## the reaction Co(CH3C(O)CC(CH3)O)(acac)* → Co(acac)* + CH3C(O)CC(CH3)O* on Co/Si-terminated CoSi2(110), acac: acetylacetonate
harmonic transition-state theory on optB88-vdW//rev-vdW-DF2 results
remark: the same calculation in rev-vdW-DF2 missed its lab check on barriers; the surface itself rearranges; the barrier may be too low, as DFT didn't follow the whole path; the barrier may be far too high, as the path may not begin at the reactant's lowest pose
log10 k$_{b}$ (s⁻¹ per site, unit coverages) at 300 °C: -8.0

## Al(CH$_{3}$)$_{3}$* ⟶ Al(CH$_{3}$)$_{2}$* + CH$_{3}$* on Al/Co-terminated CoAl(110) with a CO areal density of 6.6 per nm², cell cross-section 0.91 nm^2
harmonic transition-state theory on r2SCAN+rVV10//rev-vdW-DF2 results
remark: the same calculation in rev-vdW-DF2 missed its lab check on clean surfaces' barriers; the layer rearranges into a higher form than its reference, and a lower one may exist; no saddle, as the path falls straight to the products; the slab's lower magnetic state isn't used; DFT didn't follow the whole path
log10 k$_{b}$ (s⁻¹ per site, unit coverages) at 300 °C: 2.0
log₁₀ of the reaction probability per gas-surface collision at 300 °C, without blocking by the layer: 0.0

## the reaction Si3H8* → SiH3SiH2SiH2* + H* on Si-terminated NbSi2(10-12) precovered with 7.8 CH3 per nm², 1.53 nm² cell
harmonic transition-state theory on r2SCAN+rVV10//rev-vdW-DF2 results
remark: the same calculation in rev-vdW-DF2 missed its lab check on clean surfaces' barriers; the surface itself rearranges; an adsorbed state may be short-lived; may include a further rebuilding of the surface; getting through the layer probably has a higher barrier
log10 k$_{b}$ (s⁻¹ per site, unit coverages) at 300 °C: 11.0

## Cl loss from adsorbed SiH$_{3}$Cl to give SiH$_{3}$* and Cl* on the Co/Si termination of CoSi(100) after preadsorption of 3.4 CH$_{2}$CHCH$_{2}$/nm², cell cross-section 1.17 nm^2
harmonic transition-state theory on r2SCAN+rVV10//rev-vdW-DF2 results
remark: the same calculation in rev-vdW-DF2 missed its lab check on clean surfaces' barriers; the layer rearranges into a higher form than its reference, and a lower one may exist; the slab's lower magnetic state isn't used
log10 k$_{b}$ (s⁻¹ per site, unit coverages) at 300 °C: 2.5
log₁₀ of the reaction probability per gas-surface collision at 300 °C, without blocking by the layer: -1.2